Compound, Symmetry, System, Method, Cubic anharmonic force as a percentage of the harmonic force at classical thermal displacements, 4ph percentage of the scattering rate of heat-carrying modes, off-diagonal contribution to lattice thermal conductivity in percent
SrCa2V2O8, R-3, at 300 K, DFT (r2SCAN), 15, 28, 32
Sr2MnZrS5, Cmc21, at 300 K, DFT (r2SCAN), 19, 10, 15
TbScO3, Pnma, at 600 K, DFT (r2SCAN), 20, 26, 33
Ca3RuO6, P2_1/c, 300 K, DFT (r2SCAN), 17, 13, 18
NiGe(BO3)2, R-3, 600 K, r2SCAN+U, 17, 7, 5
CaGa2As2, R-3m, at 600 K, DFT (r2SCAN), 27, 12, 5
BaV2O2F8, P-1, 600 K, r2SCAN+rVV10, 22, 23, 35
alpha-beryllium chloride, -, 600 K, r2SCAN+rVV10, 26, 41, 12
BaCo2(AsO4)2, R-3, at 600 K, r2SCAN+U, 22, 19, 27
Sr2PN3, Cmce, at 600 K, DFT (r2SCAN), 20, 9, 11
BaPr2ZnS5, I4/mcm, at 300 K, DFT (r2SCAN), 18, 10, 19
Ba4Nb2TeO12, R3m, 600 K, DFT (r2SCAN), 21, 15, 39